According to r2SCAN, HoPt [Pnma, orthorhombic] has a mean Bader basin volume (Ho) of 15.8 Å³ and a mean Bader basin volume (Pt) of 27.1 Å³.

According to r2SCAN+rVV10, Y6AlBi2 [P-62m] has a mean Bader basin volume (Y) of 21.5 Å³, a mean Bader basin volume (Al) of 40.6 Å³ and a mean Bader basin volume (Bi) of 45.8 Å³.

According to r2SCAN, ScFe2RuC [P4/mmm, tetragonal] has a mean Bader basin volume (Sc) of 10.0 Å³, a mean Bader basin volume (Fe) of 12.7 Å³, a mean Bader basin volume (Ru) of 17.7 Å³ and a mean Bader basin volume (C) of 8.9 Å³.

At the r2SCAN+rVV10 level, RbTlZrTe3 [P2_1/m, monoclinic] shows a mean Bader basin volume (Rb) of 29.7 Å³, a mean Bader basin volume (Tl) of 31.3 Å³, a mean Bader basin volume (Zr) of 15.7 Å³ and a mean Bader basin volume (Te) of 44.6 Å³.